DFT results

With r²SCAN, we obtain for the (010) facet of TiTaAl4 [Amm2] (3.9 Å thick film) (remark: doubtful: it includes the strain energy of another functional's geometry) a surface energy of 1.96 J/m2.

Calculations on a substitutional B impurity at the C site (BC) (next to 6 Nb) in ordered Ta0.6Nb0.4C [R-3m] (20% B doping) with DFT-LDA yield a density of states within about 0.4 eV of the Fermi level of 0.329 states/eV per atom.